Within DD-PBE0 on HSE06 geometries, the (N$_\text{O}$–Sc$_\text{Hf}$) defect complex in monoclinic HfO$_{2}$ (No. 14) (charge +1, spin 1/2, on the O site with 3 Hf at a mean 2.08 Å, about C1 symmetry, nucleus: Hf with 6 O at 2.05 to 2.24 Å and 1 N at 2.22 Å, 2.22 Å from the atom with the most spin) is found to have a net spin on the atom (in its Voronoi cell) of -0.004 electrons. Within r2SCAN on HSE06 geometries, the point defect Ta$_\text{i}$ in 4H-SiC (No. 186) (4H polytype, charge +2, spin 1/2, about Cs symmetry, nucleus: Si with 4 C at 1.84 to 2.01 Å and 1 Ta at 2.51 Å, 2.51 Å from the atom with the most spin, mean of 2 alike) is found to have a net spin on the atom (in its Voronoi cell) of 0.035 electrons.